Calculated properties

[r2SCAN on HSE06 geometries] carbon (space group Fd-3m, #227), substitutional Sc atom, charge 0, spin 1/2, about Cs symmetry, nucleus: Sc with 12 C at 1.86 to 2.64 Å, part of the defect, 1.86 Å from the atom with the most spin: N↑ − N↓ in the atom's Voronoi cell = 0.127 electrons
[binary-encounter-Bethe (BEB) theory on G0W0 levels//ωB97X-D3(BJ)] gaseous Nb(OMe)2, name: dimethoxoniobium (remark: not checked against measurements): total electron-impact ionization cross section Q_ion(50 eV) = 15.5 Å², total electron-impact ionization cross section Q_ion(70 eV) = 16.3 Å², total electron-impact ionization cross section Q_ion(100 eV) = 15.9 Å², total electron-impact ionization cross section Q_ion(200 eV) = 12.7 Å², total electron-impact ionization cross section Q_ion(500 eV) = 7.54 Å², total electron-impact ionization cross section Q_ion(1000 eV) = 4.59 Å²
[HSE06 on r2SCAN geometries] amorphous In-Ga-Zn oxide (In:Ga:Zn = 1:4:1), O atom (bonded to 3 Ga at 1.84 to 1.96 Å), defect-free, quenched sample 5 (remark: such values missed their lab check; a learned potential made the glass): NQCC C_Q for ¹⁷O = 5.01 MHz
[ωB97M-V/SMD//B3LYP-D4 with no outer waters] [Bi(H3SiO4)(OH)(H2O)5]⁺(aq), distorted pentagonal bipyramidal, singlet, ligand bound by 1 O, protonated at O ×3; ligand, in any protonation state: silicate: Wiberg bond order between bismuth and the coordinating oxygen of the ligand = 0.51, bismuth–hydroxo Wiberg bond order (WBO) = 0.67, lowest Bi–OH2 Wiberg bond index = 0.10, max Wiberg BO for Bi–aqua bonds = 0.24
[LAK on r2SCAN geometries] a-InGaZnO (In:Ga:Zn = 1:1:2), O atom (bonded to 2 In and 1 Zn; to 3 In and 1 Zn without the defect; 2.65 Å from the defect) at two interstitial H from a split H2 (charge 0; as one H on metal and a hydroxyl; the metals nearest to either H are Zn at 1.6 Å, Zn at 2.5 Å, In at 2.6 Å, In at 2.6 Å and In at 2.8 Å) (remark: such values missed their lab check; a learned potential made the glass): NQCC C_Q for ¹⁷O = 3.86 MHz
[HSE06-D3(BJ)//r2SCAN+rVV10 with a CCSD(T) cluster correction] clean α-quartz SiO2(0001) with siloxane-bridge termination, etch step (*O)3SiF + HF(g) + NH3(g) → (*O)2SiF2 + *OH + NH3(g) (HF breaking the Si-O back bond, with NH3 as the proton's relay; once the site has reacted with 1 HF), computational cell spanning 1.44 nm² in the surface plane (remark: r2SCAN+rVV10 missed its lab check on barriers): E(TS) − E(adsorbed reactants) = 0.37 eV, ΔE‡ measured from the separated reactants = -0.47 eV, reverse barrier from the adsorbed products = 0.18 eV, overall activation barrier including desorption (largest uphill energy difference from any state to a later one) = 0.68 eV
[LAK on r2SCAN geometries] amorphous In-Zn mixed oxide with a molar In-to-Zn ratio of 2:1, O atom (bonded to 3 In and 1 Zn; 3.66 Å from the defect) at an O vacancy holding one H (charge +1; as H on metal; the missing O was bonded to 3 In and 1 Zn; nearest metals In at 2.0 Å, Zn at 2.2 Å, In at 2.2 Å, In at 2.7 Å and Zn at 3.3 Å) (remark: such values missed their lab check; a learned potential made the glass): NQCC C_Q for ¹⁷O = -1.80 MHz
[r2SCAN+rVV10] β-Si3N4(0001) with surface group densities of 6.0 nm⁻² for NH2 and 6.0 nm⁻² for NH, etch step (*N)2(*NH)Si(CH3) + HCl(g) → (*N)2(*NH)SiCl + CH4(g) (HCl replacing CH3), computational cell spanning 1.50 nm² in the surface plane (remark: the saddle may be that of another motion): ZPE correction to the transition-state energy relative to the separated reactants = 0.07 eV
[G0W0@ωB97X-D3(BJ)//ωB97X-D3(BJ)] gaseous Ni(MeCp)(allyl), name: (allyl)(methylcyclopentadienyl)nickel (remark: not checked against measurements): binding energy of the occupied level numbered 13 from the HOMO, degenerate sets counted once = 13.7 eV, binding energy of the occupied level numbered 14 from the HOMO, degenerate sets counted once = 14.5 eV, binding energy of the occupied level numbered 15 from the HOMO, degenerate sets counted once = 14.5 eV, binding energy of the occupied level numbered 16 from the HOMO, degenerate sets counted once = 16.2 eV, binding energy of the occupied level numbered 17 from the HOMO, degenerate sets counted once = 16.6 eV, binding energy of the occupied level numbered 18 from the HOMO, degenerate sets counted once = 17.4 eV
[HSE06 hybrid DFT] aluminium nitride, B-Y pair (B_Al–Y_Al), lowest-energy structure taken separately for each charge (remark: not checked against measurements): relaxation volume ΔV_rel of the 0 charge state = 5.6 Å³, rate of change of formation energy with (001) in-plane biaxial tensile strain at charge 0 = -249 meV/%, minimum ∂E_form/∂ε over orientations, uniaxial tension along [100] with lateral relaxation, charge state 0 = -137 meV/%, maximum ∂E_form/∂ε over orientations, uniaxial tension along [100] with lateral relaxation, charge state 0 = 9 meV/%
[RPBE//r2SCAN+rVV10] bulk solid phase of CdF2 (space group Fm-3m), etch reaction CdF2(s) + 2 NH3(g) → CdF2(NH3)2(g) (remark: only r2SCAN+rVV10 has a lab check's verdict): overall reaction energy per removed atom = 0.51 eV
[RPBE] bcc Fe (space group Im-3m), Ir on Fe's site: on-site magnetic moment of the solute = 0.5 μ_B, defect-induced change in total magnetic moment = 0.1 μ_B
[PBEsol on rescaled r2SCAN geometries] Ru (space group P6_3/mmc, no. 194), C-Cl pair, with C interstitial and Cl substituting off-center for Ru,, 96-site cell, pair separation 2.46 Å, no common host neighbours, C with 5 and Cl with 3 Ru neighbours (remark: not checked against measurements; may include binding to the vacancy beside Cl; the interaction reaches far, so further shells and periodic images may matter): pair binding energy (positive when binding is favorable) = 0.556 eV
[PBE0-D3(BJ)/SMD//B3LYP-D4] cleavage of the Si–H bond in the silicon cluster model SiH(SiH3)2–H by HF in aqueous solution, etchant at 1 mol/L, no additional explicit waters, direct adduct-free path (remark: this method missed its lab check): Gibbs free energy of the reactant complex relative to the separated reactants at 25 °C = 18.1 kJ/mol, Gibbs free energy of activation for Si–F bond formation, Si–H bond cleavage and H transfer at 25 °C relative to the separated reactants = 168.7 kJ/mol, Gibbs free energy change from the separated reactants to the product complex at 25 °C = -52.3 kJ/mol
[harmonic transition-state theory on optB88-vdW//rev-vdW-DF2] the reaction Ru(chd)(CO)3* → Ru(chd)(CO)2* + CO* on Al-terminated RuAl(100) precovered with 22.3 Ru per nm², 1.61 nm² cell, chd: 1,3-cyclohexadiene (remark: the same calculation in rev-vdW-DF2 missed its lab check on clean surfaces' barriers; the surface itself rearranges; the layer rearranges into a higher form than its reference, and a lower one may exist; an adsorbate's ring lies on the surface, and has nearly left its metal; it may split as it lands; the barrier may be too high, as the path starts above the reactants' lowest state; the search may have missed a lower arrangement of the layer; may be too fast, as any rise to the separated fragments isn't counted): log10 k_fwd (s⁻¹) at 200 °C = 8.6, log10 k_fwd (s⁻¹) at 300 °C = 9.4, log10 k_fwd (s⁻¹) at 400 °C = 10.0
[r2SCAN on HSE06 geometries] gallium monophosphide, Si-vacancy pair (Si_Ga–V_Ga), charge -1, spin 1/2, about C1 symmetry, nucleus: P with 4 Ga at 2.36 to 2.38 Å, 3.84 Å from the atom with the most spin, the higher in isotropic coupling's size of 2 such (remark: the isotropic part lacks core polarization): isotropic component of the phosphorus-31 hyperfine tensor = 44.3 MHz, anisotropic part of the ³¹P hyperfine tensor, (A∥ − a_iso)/2 = 15.1 MHz